Calculated properties

When a (110) slab of Nb₈Mo (about 14 Å thick, with Ti for the outermost Nb) is calculated with HSE06, the net magnetic moment μ is 0.6 Bohr magnetons per atom.